First-principles data

r2SCAN-L run on LaPd₅Al₂ (space group I4/mmm), neutral V_La, 32-atom cell, from the pure elements (remark: doubtful: it includes the strain energy of another functional's geometry) finished: defect formation energy = 3.73 eV
HSE run on Zr₃Ti₂Pt₃ (space group P6₃/mcm), neutral Pt_Zr, 32-atom cell, from the pure elements (remark: doubtful: it includes the strain energy of another functional's geometry) finished: defect formation energy = 0.57 eV
r²SCAN run on Ag3PtF7 (space group Cm), neutral Pt interstitial, 33-atom cell, from the pure elements (remark: doubtful: it includes the strain energy of another functional's geometry) finished: defect formation energy = 1.58 eV
LDA run on Bi₃O₄Br (space group P4/mmm), neutral V_Br, 32-atom cell, from the pure elements (remark: doubtful: it includes the strain energy of another functional's geometry) finished: defect formation energy = 3.54 eV
MACE-MPA-0 (machine-learned potential) run on TaW₄Mo (space group P2₁/m), neutral W_Mo, 24-atom cell, from the pure elements finished: defect formation energy = 0.10 eV
GGA-PBEsol run on HfTiBi (space group Pnma), neutral Bi_Hf, 24-atom cell, from the pure elements finished: defect formation energy = 2.05 eV
r²SCAN run on Rb₂GeAs₂ (space group Ibam), neutral Rbᵢ, 30-atom cell, from the pure elements finished: defect formation energy = 1.00 eV
LDA run on CaScS₂ (space group R3̄m), neutral Nᵢ, 28-atom cell, from the pure elements (remark: doubtful: it includes the strain energy of another functional's geometry) finished: defect formation energy = -0.05 eV
MACE-MPA-0 (machine-learned potential) run on ScV₂Ga₄ (space group I4/mmm), neutral Sc_V, 28-atom cell, from the pure elements finished: defect formation energy = -0.08 eV
r2SCAN+rVV10 run on Sn₃Ge₃Se₅Te (space group P1), neutral V_Sn (next to 5 Se and 1 Te), 36-atom cell, from the pure elements (remark: doubtful: it includes the strain energy of another functional's geometry) finished: defect formation energy = 0.99 eV
HSE run on Y₂VIr₃ (space group R3̄m), neutral Y_V, 24-atom cell, from the pure elements (remark: doubtful: it includes the strain energy of another functional's geometry) finished: defect formation energy = 1.09 eV
GGA-PBEsol run on Cs₂AuAs (space group Cmcm), neutral V_As, 32-atom cell, from the pure elements finished: defect formation energy = 2.59 eV
GGA-PBEsol run on Rb2CuTaS4 (space group Fddd), neutral S vacancy, 32-atom cell, from the pure elements finished: defect formation energy = 3.57 eV
r2SCAN+D3(BJ)-ATM run on SrSnP₂O₈ (space group P3̄), neutral V_O (2-fold site), 36-atom cell, from the pure elements finished: defect formation energy = 4.16 eV
r²SCAN run on InGaAl4P6 (space group P3m1), neutral In-on-P antisite (site 5 of 6), 36-atom cell, from the pure elements finished: defect formation energy = 4.43 eV
PET-OMAD-S (machine-learned potential) run on LaYRu₄ (space group F4̄3m), neutral V_Ru, 24-atom cell, from the pure elements finished: defect formation energy = 0.93 eV